Computed values

According to r2SCAN+rVV10, a Pca2_1 ZrO₂ (110) slab in vacuum (8 cation layers) (polar axis c, with 1 H2O taken up on each face per 37 Å² cell) (remark: the same calculation in HSE06 missed its lab check; sensitive to the arrangement of H; the k-mesh can miss a band edge) has an ionization energy from the bulk VBM averaged over both surfaces of 6.37 eV. According to HSE06 on r2SCAN+rVV10 geometries, a free-standing (010) film of 6 cation layers cut from monoclinic (P21/c) HfO2 (at -1.5% biaxial strain, bare) (remark: not checked against measurements; the k-mesh can miss a band edge) has an ionisation energy I (mean of top and bottom faces) of 9.25 eV, an electron affinity E_vac − EC (avg. of both sides) of 3.69 eV and a calculated E_gap (counting any surface states) of 5.56 eV. At the one-shot HSE06 on r2SCAN+rVV10 orbitals and geometries level, a free-standing (111) film of 4 cation layers cut from monoclinic (P21/c) Hf0.5Zr0.5O2 (Hf and Zr in alternate planes, bare) (remark: not checked against measurements; the k-mesh can miss a band edge) shows an ionisation energy I (mean of top and bottom faces) of 7.88 eV, an electron affinity E_vac − EC (avg. of both sides) of 2.32 eV and a calculated E_gap (counting any surface states) of 5.55 eV.